{"compound": "In2 S3", "space_group": "#12", "system": "+2% (001) biaxial strain", "method": "PBEsol", "lowest zone-center optical phonon frequency (negative if imaginary) [cm-1]": 33.56}
{"compound": "Pb5 Sr1 Te6", "space_group": "#12", "system": "+3% (010) biaxial strain", "method": "r2SCAN", "lowest zone-center optical phonon frequency (negative if imaginary) [cm-1]": -41.34, "orientationally averaged electronic relative permittivity εr,∞": 16.01, "static refractive index n(0) averaged over directions": 4.001}
{"compound": "ordered Sn0.25Si0.75", "space_group": "#44", "system": "under uniaxial strain of +1.6% in the [001] direction", "method": "M08-HX", "calculated bandgap energy [eV]": 2.47}
{"compound": "Fe1 La1 Mn1 Pb2", "space_group": "#119", "method": "r2SCAN", "remark": "not the ground state", "lowest zone-center optical phonon frequency (negative if imaginary) [cm-1]": -54.03}